Simulation summary

Mo₂S₃Se, free-standing 2D crystal / revTPSS (remark: doubtful) / conduction band minimum below the vacuum level 3.88 eV